Simulation summary

Formula & Symmetry & Case & Theory & Remark & Result \\
\hline
added Sb atom in a-Ni50Ta50 & - & relaxed from the largest voids, mean over sites & DFT (r2SCAN) & this method missed its lab check; a learned potential made the glass; other atoms move most in some hops; single hops understate the barrier to diffusion & migration barrier of the lowest-energy single hop, relative to its starting site 1.90 eV \\
a Si dangling bond (backed by three Si) with added S near the interface of SiO2 on Si0.75Ge0.25(001) strained to Si & - & 0.8 Å into the Si0.75Ge0.25 from interface 2 & HISS & one site in one model; shallow levels aren't counted; a lower structure may be missing; the passivant also bonds to other atoms; the defect moves or rebonds away from this site; a nearby site is lower & stable defect charge at EF − EV = 0, with EV that of Si0.75Ge0.25 1 e; stable charge state at the CBM of Si0.75Ge0.25 0.00 e \\
amorphous InGaZnO4 with a low mass density of 5.53 g cm⁻³ & - & O atom (of a hydroxyl; neighbours Zn at 1.98 Å (which has 4 O), In at 2.15 Å (5 O), In at 2.49 Å (6 O); H at 1.020 Å; 1.02 Å from the defect) at interstitial H (charge +1; as a hydroxyl; nearest metals Zn at 2.3 Å, Ga at 2.5 Å, In at 2.6 Å, Zn at 2.8 Å and In at 2.9 Å) & LAK with a full core hole on r2SCAN geometries & such values missed their lab check; a learned potential made the glass & oxygen K-edge absorption threshold shift ΔE relative to the same atom in the absence of the defect 1.97 eV; E_centroid(with defect) − E_centroid(without defect) for the same atom's O K-edge absorption 1.01 eV \\
Si(100)-(2×1) with Br-saturated dimers (1 Br on each dimer Si) & - & one impact of a neutral 25 eV F atom, incident along the normal, on a line that passes 0.93 Å from Br 2.1 Å above the top and 0.70 Å from Si at the top, slab at 0 K, depths below the host's highest atom, negative above it & r2SCAN molecular dynamics & one trajectory, not a mean & projectile nearest-neighbour distance after 561.2 fs 1.64 Å \\
MgO & Fm-3m & B on Mg's site next to Sc on Mg's site, charge -1, spin 1/2, about Cs symmetry, nucleus: Mg with 6 O at 2.05 to 2.12 Å, 3.31 Å from the atom with the most spin & hybrid DFT (HSE06) & the isotropic part lacks core polarization & ²⁵Mg principal hyperfine coupling constant of smallest magnitude -3.50 MHz; ²⁵Mg A-tensor eigenvalue ranked second by absolute value -3.51 MHz; ²⁵Mg HFC principal component Aii (largest in magnitude) -4.37 MHz \\
reaction Ni(CH2CHCH2)(Cp)* → Ni(Cp)* + CH2CHCH2* on Ni/Si-terminated NiSi(111) precovered with 1.9 (Cp) per nm² & - & 1.54 nm² cell & optB88-vdW//rev-vdW-DF2 & the same calculation in rev-vdW-DF2 missed its lab check on clean surfaces' barriers; the clean surface was searched harder than the layer; DFT didn't follow the whole path; the clean surface's cell may differ in width; it binds differently on the clean surface & ΔETS relative to the clean surface (gas-phase reference for both) -0.44 eV \\
Ni2Si & No. 62 & interstitial sulfur (S_i) diffusion & PBEsol on rescaled r2SCAN geometries & not checked against measurements; the small cell strains the interstitial, raising its energy; the small cell strains the saddle, raising its energy; an unconverged hop may be higher & classical migration barrier in the [010] direction (no zero-point correction) 0.17 eV; activation energy for migration parallel to [010] including r2SCAN zero-point energy 0.16 eV \\
clean amorphous Al2O3 surface & - & C atom (in CH3; bonded to 3 H, and to Al of the surface) of reacted SiMe3(NMe2) (split into C4H12NSi (on Al and O) and CH3 (on Al)), coverage 0.90 per nm² & HSE06 ΔSCF on r2SCAN+rVV10 geometries & not checked against measurements; one small patch, and a learned potential made the glass; other products may be lower & C 1s CLS (reference: C bonded to 3 H and 1 Si in gaseous TMSDMA) -0.65 eV \\